{"formula": "rock-salt PbS", "xc": "PBE", "bulk modulus [GPa]": 52, "experiment": "bulk modulus 58.6 GPa (galena, 298 K, adiabatic, from single-crystal constants)"}
{"formula": "WMo2Si6", "sg": "Immm", "xc": "RPBE", "remark": "doubtful: it includes the strain energy of another functional's geometry", "formation energy [eV/atom]": -0.39}
{"formula": "ScAu2In", "case": "film, in (110) orientation,, ~7 Å thick, outermost Au replaced by Ag", "xc": "PBEsol", "mean distance to the nearest neighbour [Å]": 2.863, "height between the outermost atoms [Å]": 5.012, "distance from a replaced site to the nearest atom of the rest of the film [Å]": 2.901}
{"formula": "(001) face-centered cubic Au surface", "case": "22.4-Å-thick slab", "xc": "LDA (VWN)", "density of states within about 0.2 eV of the Fermi level [states/eV per atom]": 0.274}
{"formula": "MgZnSn2O6", "sg": "R3", "case": "neutral Zn interstitial, 40-atom cell, from the pure elements", "xc": "WC", "remark": "doubtful: it includes the strain energy of another functional's geometry", "formation energy [eV]": 3.01}
{"formula": "hexagonal Nb2MoCN2", "sg": "P-6m2", "xc": "PBE", "remark": "without LO-TO splitting", "highest zone-center phonon frequency [cm-1]": 673}
{"formula": "tetragonal Sr2NiTeO6", "sg": "I4/m", "xc": "r2SCAN+rVV10", "remark": "not the ground state", "largest spin moment on one atom [μB]": 1.669}
{"formula": "trigonal MgZnTe2", "sg": "P3m1", "case": "neutral tellurium antisite on the zinc site (Te_Zn), pure-element reservoirs, 36-atom supercell", "xc": "PBE", "remark": "doubtful: it includes the strain energy of another functional's geometry", "formation energy [eV]": 2.57}
{"formula": "(11-20) hexagonal KHgSb surface", "sg": "P63/mmc", "case": "4.8-Å-thick slab", "xc": "revPBE+D3(BJ)", "ionization energy [eV]": 3.40}
{"formula": "rhombohedral PdPtTe2", "sg": "R3m", "case": "bismuth incorporated on the tellurium sublattice (Bi_Te) (next to 3 Pd), 1 out of 14", "xc": "optB88-vdW", "density of states within about 0.4 eV of the Fermi level [states/eV per atom]": 0.476}
{"formula": "Hf3ZrSeS7", "case": "atomically thin sheet", "xc": "r2SCAN", "formation energy [eV/atom]": -1.78}
{"formula": "tetragonal PbO", "xc": "HSE06@PBE", "calculated band gap [eV]": 2.02, "experiment": "band gap 1.9 eV (tetragonal, indirect)"}
{"formula": "TaIrTe4", "case": "niobium incorporated on the tantalum sublattice (Nb_Ta) in a sheet, 25% Nb-doped", "xc": "HSE06", "calculated gap between filled and empty levels [eV]": 0.147}
{"formula": "(11-20) rhombohedral Ag2ClBr surface", "sg": "R-3m", "case": "7.9-Å-thick slab", "xc": "PBEsol", "electron affinity [eV]": 4.67}
{"formula": "rhombohedral HgZn4S5", "sg": "R3m", "xc": "PBEsol+D3(BJ)", "remark": "doubtful: it includes the strain energy of another functional's geometry", "formation energy [eV/atom]": -0.66}
{"formula": "InSbSe3", "sg": "C2/m", "xc": "PBE+D3(BJ)", "volume [Å³/atom]": 25.6}
{"formula": "YNi2B2C", "sg": "I4/mmm", "case": "(100) surface, 5.3 Å film", "xc": "r2SCAN", "density of states within about 0.2 eV of the Fermi level [states/eV per atom]": 0.489}
{"formula": "hexagonal Ga3PAs2", "sg": "P63mc", "xc": "PBE+D3", "calculated band gap [eV]": 0.84}
{"formula": "monoclinic YScTa2O8", "sg": "P2", "xc": "r2SCAN+D3(BJ)-ATM", "volume [Å³/atom]": 12.1}
{"formula": "trigonal HgCd2S2Se", "sg": "P3m1", "case": "copper incorporated on the cadmium sublattice (Cu_Cd) (next to 4 S), 1 out of 8", "xc": "PBE+U", "remark": "doubtful", "net spin moment of the cell [μB]": 0.448, "largest spin moment on one atom [μB]": 0.074}
{"formula": "(10-10) hexagonal YAuSn surface", "sg": "P63mc", "case": "12.2-Å-thick slab", "xc": "r2SCAN", "remark": "doubtful: it includes the strain energy of another functional's geometry", "surface energy [J/m2]": 1.39}
{"formula": "Pd5PtGe3", "sg": "Amm2", "case": "(010) surface, 11.5 Å film", "xc": "vdW-DF-cx", "remark": "doubtful: it includes the strain energy of another functional's geometry", "surface energy [J/m2]": 1.73}
{"formula": "monoclinic Mg5ZnO6", "sg": "P2/m", "case": "copper incorporated on the zinc sublattice (Cu_Zn), 1 out of 4", "xc": "PBE", "substitution energy [eV]": 2.12}
{"formula": "trigonal NbMoAs2", "sg": "P-3m1", "case": "neutral arsenic-site vacancy (V_As) (site 2 of 2), calculated in a cell of 32 atoms", "xc": "TPSS", "density of states within about 0.4 eV of the Fermi level [states/eV per atom]": 0.557}
{"formula": "alpha-Fe", "case": "substitutional manganese (Mn_Fe), 12.5% Mn-doped", "xc": "PBEsol", "lattice constant a [Å]": 2.783, "mean distance from the doped site to its 8 nearest neighbours [Å]": 2.410, "change in volume per atom [%]": -0.467}
{"formula": "Al2NP", "sg": "P3m1", "xc": "HSE06", "calculated band gap [eV]": 0.24}
{"formula": "(11-20) delafossite CuRhO2 surface", "case": "6.1-Å-thick slab", "xc": "PET-OMAD-S (machine-learned potential)", "surface energy [J/m2]": 1.41}
{"formula": "monoclinic Mo2S3Se", "sg": "Pm", "case": "atomically thin sheet, thickness of 2 layers", "xc": "LDA", "remark": "doubtful", "electron affinity [eV]": 3.90}
{"formula": "orthorhombic RbAlHf2S5O", "sg": "Amm2", "xc": "SevenNet-l3i5+D3(BJ) (machine-learned potential)", "remark": "doubtful: the cell and its end members may not have kept one structure", "energy of mixing from RbAlHf2O6 and RbAlHf2S6 in the P4/mmm structure [meV/atom]": -26.19}
{"formula": "trigonal CoCu5", "sg": "P-3m1", "case": "palladium incorporated on the copper sublattice (Pd_Cu) (site 1 of 3), 5% Pd-doped", "xc": "PBEsol", "lattice constant a [Å]": 2.513, "lattice constant c [Å]": 12.40, "mean distance from the doped site to its 12 nearest neighbours [Å]": 2.538, "change in volume per atom [%]": 1.665}
{"formula": "monoclinic H2ZnSiO4", "sg": "Pm", "case": "aluminum incorporated on the silicon sublattice (Al_Si), 1 out of 4", "xc": "PBEsol", "remark": "doubtful: the moment doesn't fit the electron count, so bands are partly filled on this k-mesh", "net spin moment of the cell [μB]": 0.640, "largest spin moment on one atom [μB]": 0.079}
{"formula": "tetragonal BaPbZr2O6", "sg": "P4/mmm", "xc": "r2SCAN", "remark": "doubtful", "volume [Å³/atom]": 14.6}